DFT results

Compound	Space group	Case	Functional	Remark	Result
HfMo3N6Nb2	P312, No. 149	W atom occupying a Nb lattice site (W_Nb) (site 2 of 2), 1 in every 6 substituted	LAK	-	density of electronic states g(E) within roughly 0.4 eV on either side of the Fermi level 0.382 states/eV per atom
silica	P-1, No. 2	Mg atom occupying a Si lattice site (Mg_Si) (site 2 of 2), 1 in every 12 substituted	PBEsol+D3(BJ)	-	total magnetization of the cell 2 μB; maximum spin magnetic moment on a single atom 0.306 μB
Co2Pd6Ni	Fmmm	(100) surface, 7.6 Å film	DFT-r2SCAN	-	density of electronic states g(E) within roughly 0.2 eV on either side of the Fermi level 0.890 states/eV per atom; spin polarization near the Fermi level -64.08 %; maximum spin magnetic moment on a single atom 2.333 μB
O6SbScSr2	C2/m, No. 12	neutral O vacancy (V_O) (5-fold site), pure-element reservoirs, 30-atom supercell	MACE-MPA-0+D3(BJ) (machine-learned potential)	-	formation enthalpy 4.86 eV
BaIn6Ir4	-	(001)-oriented slab, approximately 10 Å thick, indexed in the ordered unit cell, with Mg on the outermost In sites	DFT-PBEsol	-	mean nearest-neighbour (NN) spacing 2.662 angstrom; thickness excluding van der Waals radii 8.684 angstrom; shortest interatomic distance between a substituted site and the remainder of the film 2.645 angstrom
yttrium chromate(V)	I41/amd, No. 141	(110) slab, slab thickness = 10.0 Å	GAM	-	work function φ 4.93 eV
aluminum	Fm-3m, No. 225	neutral interstitial O atom (O_i), cell size N_atoms = 27	DFT (LDA)	doubtful: the k-mesh, or the interpolation on it, may be too coarse	density of electronic states g(E) within roughly 0.4 eV on either side of the Fermi level 0.372 states/eV per atom
CdCl6V2	C2/m, No. 12	two-dimensional crystal, thickness 1 layer	DFT-HSE06	not the ground state	calculated VBM–CBM gap 3.60 eV
Hf3S2SeTe3	Cm, No. 8	neutral Hf vacancy (V_Hf) (next to 3 S, 2 Se and 1 Te), cell size N_atoms = 27	optB88-vdW	doubtful: the cell, or its vacuum, may be too small for this result	density of electronic states g(E) within roughly 0.4 eV on either side of the Fermi level 0.066 states/eV per atom
Cd3HgMg2S6	Cm, No. 8	neutral S vacancy (V_S) (next to 3 Cd and 1 Mg), pure-element reservoirs, 36-atom supercell	DFT-PBEsol	-	formation enthalpy 2.75 eV
GaPPd5	P4/mmm, No. 123	In atom occupying a Ga lattice site (In_Ga), 1 in every 4 substituted	DFT-HSE06	-	ΔE_sub 0.03 eV
Ga4In2S3Te3	-	Sb atom occupying a Te lattice site (Sb_Te) (next to 3 Ga) in a sheet, 1 in every 9 substituted	DFT-HSE06	doubtful: it includes the strain energy of another functional's geometry	ΔE_sub 1.68 eV
Hf2OZr2	P4/mmm, No. 123	neutral Hf vacancy (V_Hf) (14-fold site), cell size N_atoms = 40	DFT-r2SCAN	-	avg. 1NN radial relaxation around the defect (+ outward, − inward) 0.059 angstrom; largest host-atom relaxation distance 0.063 angstrom
Lu2PbCl2	R-3m	sheet, 3 layers	vdW-DF-cx	-	density of electronic states g(E) within roughly 0.2 eV on either side of the Fermi level 0.202 states/eV per atom
MgPbSSe	P-6m2, No. 187	-	MS2	-	direction-averaged hole mass m_h (harmonic mean) 0.345 mₑ
Ag3MnSe4	I-42m, No. 121	Fe atom occupying a Mn lattice site (Fe_Mn), 1 in every 4 substituted	PBEsol+DMFT	-	largest local d moment surviving at long times in the paramagnet 3.328 μB; maximum instantaneous local moment of a d shell 3.591 μB
Co2GeSn	P21/c, No. 14	-	PET-OMat-S (machine-learned potential)	without LO-TO splitting	top zone-centre optical mode 292 cm⁻¹
Ni3W4	P1, No. 1	Mo atom occupying a W lattice site (Mo_W) (site 2 of 4), 1 in every 16 substituted	DFT-r2SCAN	-	density of electronic states g(E) within roughly 0.4 eV on either side of the Fermi level 0.877 states/eV per atom
C5Ti2WZr2	R-3m, No. 166	B atom occupying a C lattice site (B_C) (next to 6 Ti), 1 in every 20 substituted	r2SCAN+SOC	-	density of electronic states g(E) within roughly 0.4 eV on either side of the Fermi level 0.235 states/eV per atom
MgAg6Al	P4/mmm	neutral Mg-on-Al antisite, 32-atom cell, from the pure elements	DFT-PBEsol	-	formation enthalpy -0.29 eV
dinickel boride	I4/mcm, No. 140	Na atom occupying a Ni lattice site (Na_Ni), 1 in every 16 substituted	DFT-HSE06	-	density of electronic states g(E) within roughly 0.4 eV on either side of the Fermi level 0.359 states/eV per atom
FeInSc2(110) slab	P4/mmm, No. 123	slab thickness = 6.7 Å	DFT-r2SCAN	-	calculated VBM–CBM gap 0.00 eV
P3PtTe4Y8	R-3m, No. 166	-	DFT-r2SCAN	-	density of electronic states g(E) within roughly 0.4 eV on either side of the Fermi level 0.503 states/eV per atom
Ba5Mg	C2/m, No. 12	-	DFT-PBEsol	-	V/N 51.4 Å³ per atom
As2BaO8Zr	P-3, No. 147	Ge atom occupying an As lattice site (Ge_As), 1 in every 6 substituted	HSE12	-	calculated largest gap near E_F 4.482 eV; calculated highest occupied to lowest unoccupied eigenvalue gap 2.082 eV; total magnetization of the cell 1 μB; maximum spin magnetic moment on a single atom 0.718 μB
CaV2O6	C2/c	-	DFT-PBEsol	-	V/N 16.0 Å³ per atom
Al4Mg5Zn4(101) slab	I4/m, No. 87	slab thickness = 11.3 Å	DFT-r2SCAN	-	work function φ 3.88 eV
Pt3S4SeTe	R3, No. 146	two-dimensional crystal, 2-layer-thick film	r2SCAN+rVV10	-	cleavage energy 0.46 J/m²
Al10Cu2Mo3W	Cmmm, No. 65	neutral W antisite on the Mo site (W_Mo) (next to 12 Al), pure-element reservoirs, 32-atom supercell	DFT-HSE06	doubtful: it includes the strain energy of another functional's geometry	formation enthalpy 0.64 eV
C2Hf4Si	P21/m, No. 11	neutral Si vacancy (V_Si), cell size N_atoms = 28	HISS	-	density of electronic states g(E) within roughly 0.4 eV on either side of the Fermi level 0.329 states/eV per atom
low-cristobalite aluminum phosphate	C2221, No. 20	Pb atom occupying an Al lattice site (Pb_Al), 1 in every 4 substituted	DFT-r2SCAN	-	total magnetization of the cell 1 μB; maximum spin magnetic moment on a single atom 0.218 μB
AcOBr	P4/nmm	(100) surface, 10.7 Å film	DFT-HSE06	-	calculated VBM–CBM gap 4.75 eV